First-principles data

With DFT-LDA, we obtain for L12 Ni3Au a density of states within about 0.2 eV of the Fermi level of 1.704 states/eV per atom, a mean Fermi velocity of 2.170 10⁵ m/s, a spin polarisation near the Fermi level of -73.81 % and a largest spin moment on one atom of 0.496 μB.
Calculations on WGeSi (I4mm) with DFT-LDA yield a density of states within about 0.2 eV of the Fermi level of 0.188 states/eV per atom and a mean Fermi velocity of 4.715 10⁵ m/s.
Calculations on LiRhPtBi (F-43m) (at 3 GPa) with WC (remark: doubtful: the average over energy may be far from the value at the Fermi level itself, and can even change the other way) yield a density of states within about 0.2 eV of the Fermi level of 0.874 states/eV per atom.
With DFT (PBE), we obtain for intermetallic Ti2Sn (No. 194) (remark: doubtful) a density of states within about 0.2 eV of the Fermi level of 0.600 states/eV per atom.
With TPSS, we obtain for Cu3Cd3P4 (copper cadmium phosphide) (No. 215) (in the unit cell of Cu3Zn3P4) a density of states within about 0.2 eV of the Fermi level of 0.432 states/eV per atom.
With DFT (PBEsol), we obtain for Li2ReMoO6 (lithium rhenium molybdenum oxide) (No. 148) a density of states within about 0.2 eV of the Fermi level of 0.449 states/eV per atom.
With DFT (PBEsol), we obtain for SbZn3 (No. 221) (in the unit cell of TiZn3) a density of states within about 0.2 eV of the Fermi level of 0.302 states/eV per atom.
With revPBE, we obtain for SrAg4PSb (No. 160) a density of states within about 0.2 eV of the Fermi level of 0.153 states/eV per atom.